CuGa3Ir4 (space group I4/mmm, No. 139)
functional: PET-OMat-S (machine-learned potential)
Voigt–Reuss–Hill shear modulus: 87.11 GPa
E_VRH: 230.8 GPa
elastic constant C11: 341.7 GPa
elastic constant C12: 147.4 GPa
elastic constant C13: 169.1 GPa
elastic constant C33: 319.6 GPa

monoclinic As2Zn, Au incorporated on the Zn sublattice (site 1 of 2), 1 in 16
functional: GGA-PBEsol
theoretical HOMO-LUMO energy gap ΔE_HL: 0.000 eV

Bi2FeHfO6 (space group P2_1/c, No. 14), (010) facet, 12.0 Å film
functional: TM
maximum site-projected spin moment: 3.540 Bohr magnetons

WAs2 (space group C2/m), Au substituting for W, 1 in 12
functional: GGA-PBEsol
density of states within about 0.4 eV of the Fermi energy: 0.429 states/eV per atom

GeY2 (space group P31m, No. 157)
functional: r²SCAN
lattice constant a: 7.920 Å
unit-cell parameter c: 4.268 Å

GaInS2 (space group I4/mcm, No. 140), Si incorporated on the Ga sublattice, 1 in 8
functional: SOGGA11
density of states within about 0.4 eV of the Fermi energy: 0.056 states/eV per atom

NiO3Sn (space group R-3, No. 148), (10-11) facet, 8.6 Å film
functional: HSE
total magnetic moment per atom: 0.40 μB per atom

MnCo2 (space group Cmcm)
functional: PET-OMat-S (machine-learned potential)
lowest optical phonon frequency at Γ (imaginary shown as negative): 133.0 1/cm

Hf2TaS3Te3, Sb substituting for Te (site 2 of 3) in a sheet, 1 in 9
functional: r²SCAN
lattice constant a: 3.694 Å
lattice parameter b: 19.26 Å
thickness excluding van der Waals radii: 3.858 Å
average bond length at the dopant site (3 nearest neighbors): 2.838 Å
ΔA_atom/A_atom: -0.068 %

CdTe3Zn2 (space group Cmc2_1, No. 36), (100) facet, 6.6 Å film
functional: bond-order (force field)
γ_surf: 0.71 J/m2

Mg2Zn3Se2Te3 (space group R3m), (11-20) surface, 4.3 Å film
functional: r²SCAN
γ_surf: 0.29 J/m2

HfSe4Te (space group C2/m, No. 12), freestanding sheet, 3 layers
functional: LDA
CBM depth below vacuum: 4.98 eV

Ag3AuCu2Ga4 (space group Amm2, No. 38)
functional: BEEF-vdW
density of states within about 0.4 eV of the Fermi energy: 0.297 states/eV per atom

TaNiP (space group Pnma)
functional: PET-MAD-S 1.6 (machine-learned potential)
cell volume per atom: 12.7 Å³ per atom

MgCdSeTe (space group R3m)
functional: TM
theoretical bandgap energy: 1.22 eV

Ca6NiSb2 (space group P-62m), Sn substituting for Sb, 1 in 12
functional: SOGGA
remark: doubtful: it includes the strain energy of another functional's geometry
energy of substitution: 0.90 eV

CuFrO2 (space group Cmcm, No. 63), (100) facet, 5.5 Å film
functional: HSE
γ_surf: 0.10 J/m2

Mg4GaSn5 (space group P4/mmm), (110) surface, 7.1 Å film
functional: r²SCAN
density of states within about 0.2 eV of the Fermi energy: 0.439 states/eV per atom

C3Mo2Sm2 (space group C2/m, No. 12)
functional: r²SCAN
remark: doubtful: it includes the strain energy of another functional's geometry
heat of formation: -0.28 eV/atom

BiCaLi (space group Pnma, No. 62)
functional: r2SCAN+D3(BJ)-ATM
cell volume per atom: 25.4 Å³ per atom

Pt2B, (010) film, about 8 Å thick, with Au for the outermost Pt
functional: LDA
density of states within about 0.2 eV of the Fermi energy: 0.335 states/eV per atom

AlIrRhZn (space group F-43m, No. 216), Ni incorporated on the Rh sublattice, 1 in 8
functional: GGA-PBEsol
remark: doubtful
energy of substitution: 0.50 eV

NaLaTiO4 (space group P4/nmm), (100) surface, 7.5 Å film
functional: HSE
CBM depth below vacuum: 1.19 eV

AcFePb2O6 (space group R3), Ga substituting for Pb (site 2 of 2), 1 in 6
functional: GGA-PBEsol
remark: doubtful: the moment doesn't fit the electron count, so bands are partly filled on this k-mesh
net μ_spin per cell: 14.12 Bohr magnetons
maximum site-projected spin moment: 3.797 Bohr magnetons

MoTa3 (space group Immm, No. 71), (010) facet, 4.6 Å film
functional: TASK
vacuum work function: 4.37 eV

Ge8Si7Sn (space group Amm2, No. 38), neutral Sn-on-Si antisite defect (site 2 of 4), 32-atom cell, from the pure elements
functional: GGA-PBEsol
formation energy: 0.29 eV

Al2CGa (space group P6_3/mmc, No. 194), (10-10) facet, 13.2 Å film
functional: GAM
density of states within about 0.2 eV of the Fermi energy: 0.198 states/eV per atom

CuRh4Zr5 (space group P4/mmm, No. 123), (110) facet, 7.0 Å film
functional: r2SCAN+SOC
vacuum work function: 3.86 eV

ClTl (space group Fm-3m, No. 225), (001) facet, 15.8 Å film
functional: TASK
ionization potential (IP): 5.81 eV

Br4Cs2I2Tc (space group I4/mmm, No. 139), neutral I vacancy defect, 36-atom cell
functional: r2SCAN+SOC
remark: doubtful: a missing or small moment may come from starting with too little spin, or none
density of states within about 0.4 eV of the Fermi energy: 0.833 states/eV per atom

Al2AsGa4P5 (space group P1, No. 1)
functional: GGA-PBEsol
conduction-band effective mass: 0.37 m₀

YScCu2O4 (space group P-3m1), (11-20) surface, 8.4 Å film
functional: HSE
theoretical bandgap energy: 3.35 eV